Calculated properties

With MACE-MPA-0 (machine-learned potential), we obtain for tetragonal Ba₅Zn₄Ga in P4/mmm, tetragonal a bulk modulus of 27 GPa.